First-principles data

| compound | symmetry | system | functional | remark | result |
|---|---|---|---|---|---|
| AsCl<sub>4</sub>N<sub>2</sub>P | Cm | - | PBE+D3(BJ) | doubtful | hole effective mass (harmonic mean over directions) 3.140 m0 |
| AlN<sub>3</sub>Sc<sub>2</sub> | Immm | - | PBEsol | - | hole effective mass (harmonic mean over directions) 0.405 m0 |
| SeTeZn<sub>2</sub> | Pmn2<sub>1</sub> | - | PBEsol+D3 | - | hole effective mass (harmonic mean over directions) 0.236 m0; Hill-averaged shear modulus G<sub>H</sub> 20.22 GPa; isotropic Young's modulus in the Voigt–Reuss–Hill (VRH) scheme 54.34 GPa; ν (Hill average) 0.344; longitudinal acoustic velocity (polycrystalline average) 3.899 km s⁻¹ |
| As<sub>2</sub>BaO<sub>8</sub>Pb<sub>2</sub> | P1 | (010) in-plane biaxial strain of +1% | PBE | - | hole effective mass (harmonic mean over directions) 1.756 m0; strain energy 0.829 meV atom⁻¹; mean biaxial stress (tension positive) 0.788 GPa |
| Al<sub>4</sub>As<sub>3</sub>P | Pmm2 | - | LDA | doubtful | hole effective mass (harmonic mean over directions) 0.290 m0 |
| bulk Janus 3R-MoSSe | - | -1% [11-20] uniaxial strain | PBE+D3(BJ) | - | hole effective mass (harmonic mean over directions) 0.790 m0; strain energy 1.212 meV atom⁻¹; applied uniaxial stress (σ > 0 for tension) -2.017 GPa |
| Ba<sub>3</sub>F<sub>2</sub>In<sub>2</sub>O<sub>5</sub> | I4/mmm | - | LDA | - | hole effective mass (harmonic mean over directions) 0.782 m0 |
| rhombohedral KNbO3 | R3m | +2% biaxial strain in the (0001) plane | PBEsol | - | hole effective mass (harmonic mean over directions) 1.574 m0; strain energy 9.277 meV atom⁻¹; mean biaxial stress (tension positive) 5.561 GPa |